Simulation summary

| compound | case | theory | remark | Cu 2p3/2 binding energy (referenced to the Fermi level, calibrated to one measured line) [eV] | Cu 2p3/2 CLS relative to the substrate component [eV] | initial-state part of BE(Cu 2p3/2) − BE(substrate Cu 2p3/2) [eV] | Cu 2p3/2 core-level shift from the substrate line (final-state part only) [eV] |
|---|---|---|---|---|---|---|---|
| bare Cu(111) | surface Cu atom (bonded to 9 Cu, and to O of the adsorbate; 0.1 Å above the adsorbate-free surface's top heavy atom) beside intact adsorbed SiPh(OMe)3, coverage 0.67 per nm² | r2SCAN ΔSCF on r2SCAN+rVV10 geometries | its lab check passed, but had no case like this | 932.52 | -0.28 | -0.38 | 0.10 |